First-principles data

Compound	Theory	Remark	Surface d-band centre of Ru, referenced to the Fermi energy [eV]
Ru(0001) with Sb in a quarter of its top layer	PBEsol	the added element's arrangement is assumed	-1.45
bare RuAl(110)	rev-vdW-DF2	-	-0.86